{"formula": "InGaZnO4 quenched into the amorphous state at 270 K ps⁻¹", "case": "Ga atom (bonded to 5 O; 3.64 Å from the defect) at an O vacancy (charge +2; the missing O was bonded to 2 In and 2 Zn; nearest metals Zn at 1.6 Å, Zn at 1.9 Å, In at 2.5 Å, In at 2.6 Å and Ga at 3.0 Å)", "xc": "r²SCAN", "remark": "not checked against measurements; a learned potential made the glass; includes a lasting rearrangement of the glass; without the cell's charged background, about 0.2 eV higher per unit of positive charge; with the core hole its sign may differ", "Ga 1s binding energy shift without final-state effects, relative to the Ga average in the defect-free film [eV]": 0.20, "initial-state Ga 1s core-level binding energy shift relative to the same atom in the defect-free structure [eV]": 0.32}